Simulation summary

| crystal | space group | case | theory | remark | result |
|---|---|---|---|---|---|
| CoNiAl₂(110) | P4/mmm, tetragonal | 6.0 Å thick film | RPBE | - | electron work function 4.67 eV |
| 2H-copper scandium oxide(112̄0) | P6₃/mmc, hexagonal | 8.0 Å thick film | GGA-PBE | doubtful: it includes the strain energy of another functional's geometry | surface energy per unit area 1.03 J m-2 |
| magnesium sulphide(101̄0) | P6₃mc, hexagonal | 7.0 Å thick film | r²SCAN | - | ionization potential 6.93 eV |
| CsRb₃Pd₂Bi₂As₂ | Amm2, orthorhombic | - | GGA-PBE | - | volumetric mass density 5.309 g/cm^3; mean NN distance 2.988 Å; a-axis lattice constant 6.587 Å; cell parameter along the b axis 7.309 Å; unit cell dimension c 15.20 Å; mean Cs–neighbor distance (2 nearest neighbors) 3.873 Å |